According to HSE06, missing N atom near the interface of a SiO₂ film on GaN(1-100) (0.5 Å deep in GaN from interface 1, site coordinated by 3 Ga and 1 Si) (remark: one site in one model; one charge is only metastable; this method missed its lab check) has an E_T,vert(-3→-2) − E_V(GaN) of 3.73 eV, a reorganization energy in the final charge state, q = -3 → -2 of 0.93 eV and an offset ΔQ of the potential energy minima in the configuration coordinate diagram, -2/-3 of 4.7 amu^½ Å.
At the HSE06 level, Ga vacancy (V_Ga) near the heterojunction of pseudomorphic Al₀.₅Ga₀.₅N with GaN(0001) (interface 2: N-polar GaN(000-1) in contact with Al₀.₅Ga₀.₅N, site 1.0 Å into Al₀.₅Ga₀.₅N with 4 N neighbours) (remark: one site in one model; a metastable level; the defect moves or rebonds away from this site; a broken-symmetry spin state; this method missed its lab check; includes rebonding) shows an E_T,vert(+2→+1) − E_V(GaN) of 2.76 eV, a reorganization energy in the final charge state, q = +2 → +1 of 2.45 eV and an offset ΔQ of the potential energy minima in the configuration coordinate diagram, +2/+1 of 10.8 amu^½ Å.